DFT results

[transition-state theory on HSE06-D3(BJ)//r2SCAN+rVV10] amorphous SiO₂ surface bearing 4.1 OH groups per nm², reaction O-H* + Mo(cht)(CO)3 → O-Mo(CO)3(cht·H)* (Mo(cht)(CO)3 = tricarbonyl(cycloheptatriene)molybdenum), 1.45 nm² surface unit cell, gas-phase pressure of 10 Pa (remark: r2SCAN+rVV10 missed its lab check on sticking probabilities; a lower path may exist; one patch of a glass that a learned potential made; the slab has a lower form): activation energy of the reaction from the adsorbed state, from the local Arrhenius slope at 250 °C = 1.13 eV, log10 of the forward rate constant from the adsorbed state (s⁻¹) at 250 °C = 2.9, log10 of the back-reaction rate constant in s⁻¹ at 250 °C = 3.2, log10 of the site-normalized forward reaction rate in s⁻¹ at 250 °C, treating the reaction as irreversible = -0.9
[transition-state theory on r2SCAN+rVV10] amorphous Al2O3 with 7.2 OH per nm², reaction [C2H3O2]* + Mo(CO)6 → [C2H3O2]Mo(CO)5* + CO at a full inhibitor layer of acetic acid (bound by AcOH + OH* → C2H3O2* + H2O; 5.4 per nm²), 1.11 nm² cell, gas at 10 Pa (remark: not checked against measurements; one patch of a glass that a learned potential made; the reference layer relaxed to a lower form; the slab has a lower form; with estimated vibrations): activation energy of the reaction from the adsorbed state, from the local Arrhenius slope at 250 °C = 1.27 eV, log10 of the first-order pre-exponential factor for reaction of the adsorbed species in s⁻¹ at 250 °C = 13.0, log10 of the forward rate constant from the adsorbed state (s⁻¹) at 250 °C = 0.8, log10 of the back-reaction rate constant in s⁻¹ at 250 °C = 7.2, log10 of the reaction probability per surface collision at 250 °C = -11.2
[transition-state theory on optB88-vdW//r2SCAN+rVV10] bare ruthenium(0001), reaction MoCl5 → MoCl5* (between the inhibitors) at a full inhibitor layer of butanethiol (bound by BuSH → C4H9S* + ½ H2; 5.7 per nm²), less one molecule per cell,, 1.57 nm² surface unit cell, gas-phase pressure of 10 Pa (remark: not checked against measurements; from a constrained structure, not a true saddle; the adsorbed precursor is ionized, so this holds only at about one per cell; the inhibitors move aside, over an unknown barrier; the top may be a constrained point on the way into the layer; with estimated vibrations): activation energy of the reaction from the adsorbed state, from the local Arrhenius slope at 400 °C = 0.41 eV, log10 of the forward rate constant from the adsorbed state (s⁻¹) at 400 °C = 9.1
[transition-state theory on HSE06-D3(BJ)//r2SCAN+rVV10] dimerized Si(100)-(2×1) surface saturated with one H atom per dimer atom, reaction Ru(cymene)(chd) → Ru(cymene)* + chd (Ru(cymene)(chd) = (1,3-cyclohexadiene)(p-cymene)ruthenium), 1.18 nm² surface unit cell, gas-phase pressure of 10 Pa (remark: r2SCAN+rVV10 missed its lab check on sticking probabilities; a lower path may exist; crowded by its periodic images): activation energy of the reaction from the adsorbed state, from the local Arrhenius slope at 250 °C = 1.60 eV, log10 of the forward rate constant from the adsorbed state (s⁻¹) at 250 °C = -2.4, log10 of the reaction probability per surface collision at 250 °C = -12.8
[transition-state theory on rev-vdW-DF2//r2SCAN+rVV10] amorphous Si3N4 with 4.3 NH2 and 4.3 NH per nm², reaction [C2H3O2]* + Ru(cymene)(chd) → [C2H3O2]Ru(cymene)* + chd (Ru(cymene)(chd) = (1,3-cyclohexadiene)(p-cymene)ruthenium) at a full inhibitor layer of acetic acid (bound by AcOH + NH2* → C2H3O2* + NH3; 4.3 per nm²), 1.16 nm² cell, gas at 10 Pa (remark: not checked against measurements; from a constrained structure, not a true saddle; its edge-sharing tetrahedra may be unusually reactive; one patch of a glass that a learned potential made; the slab has a lower form; the true top may be higher; with estimated vibrations): activation energy of the reaction from the adsorbed state, from the local Arrhenius slope at 250 °C = 3.40 eV, log10 of the forward rate constant from the adsorbed state (s⁻¹) at 250 °C = -18.5, log10 of the reaction probability per surface collision at 250 °C = -30.4
[transition-state theory on rev-vdW-DF2//r2SCAN+rVV10] bare TiN(100), reaction MoO2Cl2 → MoO2Cl* + Cl* at a full inhibitor layer of pivalic acid (bound by tBuCOOH → C5H9O2* + ½ H2; 3.9 per nm²), 1.78 nm² cell, gas at 10 Pa (remark: not checked against measurements; its electronic state is in doubt; the adsorbed precursor is ionized, so this holds only at about one per cell; the reference layer relaxed to a lower form; with estimated vibrations): activation energy of the reaction from the adsorbed state, from the local Arrhenius slope at 400 °C = 2.11 eV, log10 of the forward rate constant from the adsorbed state (s⁻¹) at 400 °C = -5.2, log10 of the site-normalized forward reaction rate in s⁻¹ at 400 °C, treating the reaction as irreversible = -14.6
[transition-state theory on optB88-vdW//r2SCAN+rVV10] bare copper(111), reaction Ru(EtCp)2 → C14H17Ru* + H* (by C-H scission; Ru(EtCp)2 = bis(ethylcyclopentadienyl)ruthenium) at a full inhibitor layer of CF3COOH (bound by CF3COOH → C2O2F3* + ½ H2; 6.1 per nm²), less one molecule per cell,, 1.48 nm² surface unit cell, gas-phase pressure of 10 Pa (remark: not checked against measurements; the adsorbed precursor is ionized, so this holds only at about one per cell; with estimated vibrations): activation energy of the reaction from the adsorbed state, from the local Arrhenius slope at 250 °C = 1.48 eV, log10 of the forward rate constant from the adsorbed state (s⁻¹) at 250 °C = -0.4
[transition-state theory on rev-vdW-DF2//r2SCAN+rVV10] bare W(110), reaction Ru(tmm)(CO)3 → Ru(tmm)(CO)2* + CO* (Ru(tmm)(CO)3 = tricarbonyl(trimethylenemethane)ruthenium) at a full inhibitor layer of trimethoxy(propyl)silane (bound by Si(nPr)(OMe)3 → SiC5H13O2* + CH2O* + ½ H2; 2.0 per nm²), 1.48 nm² cell, gas at 10 Pa (remark: not checked against measurements; from a constrained structure, not a true saddle; other bonds change too; the inhibitors move aside, over an unknown barrier; the top may be a constrained point on the way into the layer; with estimated vibrations): activation energy of the reaction from the adsorbed state, from the local Arrhenius slope at 250 °C = 1.82 eV, log10 of the forward rate constant from the adsorbed state (s⁻¹) at 250 °C = -7.2, log10 of the site-normalized forward reaction rate in s⁻¹ at 250 °C, treating the reaction as irreversible = -16.1
[transition-state theory on rev-vdW-DF2//r2SCAN+rVV10] bare Mo(110), reaction HfCl4 → HfCl3* + Cl* at a full inhibitor layer of acetylacetone (enol) (bound by Hacac → C5H7O2* + ½ H2; 3.3 per nm²), less one molecule per cell,, 1.54 nm² cell, gas at 10 Pa (remark: not checked against measurements; with estimated vibrations): activation energy of the reaction from the adsorbed state, from the local Arrhenius slope at 250 °C = 0.14 eV, log10 of the forward rate constant from the adsorbed state (s⁻¹) at 250 °C = 11.7, log10 of the back-reaction rate constant in s⁻¹ at 250 °C = 10.7, log10 of the site-normalized forward reaction rate in s⁻¹ at 250 °C, treating the reaction as irreversible = 4.1
[transition-state theory on HSE06-D3(BJ)//r2SCAN+rVV10] hydroxylated monoclinic ZrO2(-111), with 4.5 bridging OH per nm², carrying the product of O-H* + RuCp2 → O-Ru(C5H5)* + CpH, reaction Ru(C5H5)* + H2 → RuH(C5H5)* + H* (with that H on an atom that held the fragment), 1.33 nm² cell, gas at 10 Pa (remark: not checked against measurements; a lower path may exist; the precursor's own reaction is doubtful): activation energy of the reaction from the adsorbed state, from the local Arrhenius slope at 250 °C = 0.82 eV, log10 of the forward rate constant from the adsorbed state (s⁻¹) at 250 °C = 3.4, log10 of the back-reaction rate constant in s⁻¹ at 250 °C = -0.1, log10 of the site-normalized forward reaction rate in s⁻¹ at 250 °C, treating the reaction as irreversible = -5.0
[transition-state theory on optB88-vdW//r2SCAN+rVV10] amorphous HfO2 with 6.7 OH per nm², reaction O-H* + MoCl5 → O-MoCl4* + HCl at a full inhibitor layer of (dimethylamino)trimethylsilane (bound by SiMe3(NMe2) + H* → SiC3H9* + C2H7N; 2.5 per nm²), less one molecule per cell,, 1.19 nm² cell, gas at 10 Pa (remark: not checked against measurements; from a constrained structure, not a true saddle; one patch of a glass that a learned potential made; the true top may be higher; with estimated vibrations): activation energy of the reaction from the adsorbed state, from the local Arrhenius slope at 400 °C = 1.85 eV, log10 of the forward rate constant from the adsorbed state (s⁻¹) at 400 °C = -0.6, log10 of the reaction probability per surface collision at 400 °C = -4.5
[transition-state theory on r2SCAN+rVV10] amorphous Ta₂O₅ surface bearing 4.7 OH groups per nm², reaction O-H* + Mo(C6H6)2 → O-Mo(C6H6)(C6H6·H)*, 1.27 nm² surface unit cell, gas-phase pressure of 10 Pa (remark: this method missed its lab check on sticking probabilities; a lower path may exist; one patch of a glass that a learned potential made; the slab has a lower form): activation energy of the reaction from the adsorbed state, from the local Arrhenius slope at 250 °C = 1.13 eV, log10 of the first-order pre-exponential factor for reaction of the adsorbed species in s⁻¹ at 250 °C = 11.9, log10 of the forward rate constant from the adsorbed state (s⁻¹) at 250 °C = 1.0, log10 of the back-reaction rate constant in s⁻¹ at 250 °C = 2.0
[transition-state theory on optB88-vdW//r2SCAN+rVV10] Cu₂O(100) slab with 5.6 bridge-bonded OH per nm² (native Cu oxide model), reaction O-H* + MoCl5 → O-MoCl4* + HCl at a full inhibitor layer of acetic acid (bound by AcOH + OH* → C2H3O2* + H2O; 5.6 per nm²), less one molecule per cell,, 1.43 nm² surface unit cell, gas-phase pressure of 10 Pa (remark: not checked against measurements; an unconfirmed saddle; with estimated vibrations): activation energy of the reaction from the adsorbed state, from the local Arrhenius slope at 400 °C = 1.08 eV, log10 of the forward rate constant from the adsorbed state (s⁻¹) at 400 °C = 5.1, log10 of the reaction probability per surface collision at 400 °C = -4.6